crystal	symmetry	system	theory	result
Ir5W	Cmmm	-	OFR2	enthalpy of formation -0.22 eV atom⁻¹
ZrHfSe3Te	P3m1	under biaxial strain of +2% in the (0001) plane	r2SCAN+rVV10	strain energy Es 7.910 meV per atom; mean in-plane stress (negative in compression) 2.301 GPa
Ti2MgSrO6	Fm-3m	-	rigid-ion Morse (force field)	VRH shear modulus G 99.83 GPa; Hill-averaged Young's modulus 250.6 GPa; frequency of the highest optical mode at Γ in the computed cell 916.5 1/cm; ν_VRH 0.255; polycrystalline longitudinal elastic wave velocity vl 8.360 km/s; transverse sound velocity vt of the polycrystalline aggregate 4.793 km/s
Ti6CN5	P-6m2	-	DFT-PBEsol	elastic stiffness c44 28.72 GPa; largest atomic spin magnetic moment 0.241 μB; ν_VRH 0.336
MgCsRbBr2Cl2	I4mm	-	DFT-r2SCAN	ρ 3.470 g/cc; mean nearest-neighbor separation 2.862 Å; lattice parameter along the a axis 5.105 Å; unit cell dimension c 17.39 Å; nearest-neighbor distance averaged over Cl atoms 2.553 Å; nearest-neighbor distance averaged over Br atoms 2.679 Å
Sn7S2SeTe4	R3m	using the Ge7S2SeTe4 cell parameters	DFT-r2SCAN	mean nearest-neighbor separation 2.912 Å; first-shell ⟨d⟩ at the Sn site 2.932 Å
SnVS2Se2	P-3m1	under biaxial strain of -1% in the (0001) plane	rVV10	cell volume per atom 22.2 Å³/atom
PtRhTa	Imm2	-	MS-PBEl	enthalpy of formation -0.64 eV atom⁻¹